Calculated properties

## Ti2Nb3Ge3 (P63/mcm, #193)
r2SCAN results
density of states within about 0.4 eV of the Fermi level: 0.837 states/eV per atom